WMoSe4 [Pmma, No. 51], two-dimensional crystal, 1 layer | r²SCAN+rVV10 | E_vac − E_VBM 5.42 eV
GeSiO4 [Cmmm], F substituting for O (next to 2 Ge and 1 Si), 1 in 16 | DFT-PBEsol | substitution energy 2.27 eV
HgZn5Te6 [Cm, No. 8], (010) surface, 6.5 Å film | DFT (r2SCAN) | γ_surf 0.33 J m⁻²
AlB3N2P2 [Cm, No. 8] | PBE+D3 | theoretical minimum direct band gap 0.949 eV
BaSrF4 [R-3m, No. 166] | revPBE (remark: doubtful) | orientationally averaged effective hole mass (harmonic average) 4.159 m₀
3R-MoS2 [R3m, No. 160], two-dimensional crystal, 2 layers | DFT-PBEsol (remark: doubtful) | E_vac − E_CBM 4.20 eV [lab value: MoS2 (P63/mmc): electron affinity 4 eV]
Sn2Si3 [C2/m], Al substituting for Sn (next to 1 Si and 3 Sn), 1 in 12 | DFT-PBEsol | electronic density of states near the Fermi level (within about 0.4 eV) 0.127 states/eV per atom
Al3As2Sb [P3m1, No. 156], (11-20) surface, 6.2 Å film | DFT-PBE | E_vac − E_VBM 4.96 eV